1T-TiSSe by rVV10 => unit-cell parameter a 3.505 angstrom, unit-cell parameter c 5.937 angstrom, volumetric mass density 4.176 g/cc, average nearest-neighbor distance ⟨d$_{NN}$⟩ 2.487 angstrom, avg. interlayer spacing 5.937 angstrom